First-principles data

Task: estimate the MEAM (force field) result for hexagonal TiNi<sub>5</sub> (P6<sub>3</sub>/mmc, no. 194).
Answer: Θ<sub>D</sub> (elastic) 419.9 K

Task: estimate the hybrid DFT (HSE06) result for HfSiO4 (Cmmm).
Answer: computed bandgap 3.56 eV
Measurements on HfSiO4 (amorphous) find a band gap of 6.0 eV.

Task: estimate the r²SCAN+SOC result for tetragonal Ba<sub>2</sub>Pt<sub>3</sub>CuSn<sub>4</sub> (P-4m2, no. 115) (at 1.5 GPa).
Answer: computed bandgap 0.00 eV

Q: What does DFT (PBEsol) give for tetragonal Ti<sub>5</sub>In<sub>4</sub> (I4/mmm, no. 139)?
A: The formation enthalpy is -0.15 eV atom⁻¹.

Task: estimate the hybrid DFT (HSE06) result for trigonal Mn<sub>6</sub>CN<sub>2</sub> (P-31m, no. 162) (at 15 GPa).
Answer: net magnetization 2.12 μB per atom

Task: estimate the hybrid DFT (HSE06) result for tetragonal CuGa<sub>2</sub>PS<sub>2</sub> (I-4m2, no. 119) (+1.5% uniaxial strain along [001]).
Answer: computed bandgap 1.61 eV

Q: What does DFT (r2SCAN) give for rhombohedral BaAl<sub>2</sub>ZrO<sub>6</sub> (R32, no. 155) (on the lattice of BaAl2TiO6)?
A: The directional harmonic mean hole mass ⟨1/m<sub>h</sub>*⟩⁻¹ is 0.988 m_0.

Task: estimate the PET-OMat-S (machine-learned potential) result for rhombohedral Ta<sub>2</sub>Mo<sub>5</sub> (R-3m, no. 166).
Answer: volume per atom 16.4 Å³ per atom

Q: What does hybrid DFT (HSE06) give for RbLi3S2 (C2/m) (+0.75% biaxial strain in the (100) plane)?
A: The a is 15.94 Å, the lattice constant b is 4.177 Å, the c lattice constant is 8.319 Å, the mass density is 2.261 g/cm^3, the mean NN distance is 2.514 Å and the distance from lithium to the closest atom in its first coordination shell is 2.280 Å.

Task: estimate the DFT (r2SCAN) result for monoclinic Ta<sub>3</sub>AgAu (Cm, no. 8).
Answer: DOS near E<sub>F</sub> (about ±0.4 eV) 0.557 states/eV per atom and energy relative to the ordered I4mm structure -1.309 meV atom⁻¹

Q: What does PET-OMat-S (machine-learned potential) give for NaCl-type NpTe (remark: without LO-TO splitting)?
A: The maximum zone-center phonon frequency (no LO-TO splitting) is 145 cm-1.

Q: What does AM05 give for AlB2-type HfB2 (P6/mmm) (remark: without LO-TO splitting)?
A: The maximum zone-center phonon frequency (no LO-TO splitting) is 838 cm-1.

Task: estimate the QSGW result for Zn2Sb2O7 (C2/m) (+2.4% uniaxial strain along [001]).
Answer: computed bandgap 5.09 eV

Q: What does DFT (r2SCAN) give for orthorhombic LaAuSnS<sub>3</sub> (Cmcm, no. 63)?
A: The computed bandgap is 1.26 eV.

Task: estimate the DFT (r2SCAN) result for Nb3Pd4Si4 (Immm).
Answer: a 3.873 Å, lattice constant b 6.760 Å, c lattice constant 12.81 Å, mass density 8.085 g/cm^3 and mean NN distance 2.451 Å

Q: What does DFT (r2SCAN) give for tetragonal AuZn<sub>2</sub>Ga (P4/mmm, no. 123)?
A: The volume per atom is 16.0 Å³ per atom.